Calculated properties

| compound | symmetry | case | theory | result |
|---|---|---|---|---|
| Pd5Al6 intermetallic | C2/m | - | r2SCAN+D3(BJ)-ATM | D(E) averaged from about 0.4 eV below to about 0.4 eV above EF 0.292 states/eV per atom |
| Ga4Al4As7Sb | Cm | point defect V_As (q = 0) (site 7 of 7), 32-atom cell, chemical potentials of the pure elements | PBEsol | formation energy E_f 3.27 eV |
| calcium rhodium nickel silicide (CaRhNiSi2) | I-4m2 | (100) facet, 4.0 Å slab | PBEsol | calculated electronic band gap 0.00 eV |
| NbAu2 intermetallic | P6/mmm | point defect In_Nb, 1 of 9 replaced | OFR2 | D(E) averaged from about 0.4 eV below to about 0.4 eV above EF 0.467 states/eV per atom |
| La4GePTe2 | P2/m | point defect Te_Ge (q = 0), supercell of 32 atoms | r²SCAN | mean outward NN displacement Δr around the defect 0.144 Å; maximum host-atom displacement Δr_max 0.149 Å |
| ScAuAgGa intermetallic | F-43m | (110) facet, 9.2 Å slab | vdW-DF | D(E) averaged from about 0.2 eV below to about 0.2 eV above EF 0.532 states/eV per atom |
| Be2Si2P3As | C2 | point defect Te_As, 1 of 6 replaced | r²SCAN | substitution energy 1.64 eV |
| HfPtS3Se | Pm | freestanding sheet, 2 layers thick | LDA | electron effective mass m* 0.44 m_0 |